First-principles data

HgTe9 [C2]
functional: HSE06
calculated band-gap energy: 1.1 eV

monoclinic Rh2GeSiTe2 [P2_1]
functional: HSEsol
calculated band-gap energy: 0.9 eV

tetragonal Al2GeTe [I-42d]
functional: r²SCANh
calculated band-gap energy: 1.8 eV

Bi4Sn3Te4 [R-3m]
functional: r²SCAN+rVV10
calculated band-gap energy: 0.0 eV